Task: estimate the LAK on r2SCAN geometries result for an In atom (bonded to 5 O and 1 H; to 6 O without the defect; 2.40 Å from the defect) at interstitial H (charge -1; as H on metal; nearest metals Ga at 1.7 Å, In at 2.0 Å, In at 2.4 Å, In at 3.2 Å and Ga at 3.4 Å) in amorphous InGaZnO4 of low density (4.75 g/cm³) (remark: such values missed their lab check, which had only other elements; a learned potential made the glass; usually not the lowest form at this charge).
Answer: ¹¹⁵In NQCC (C_Q) 326 MHz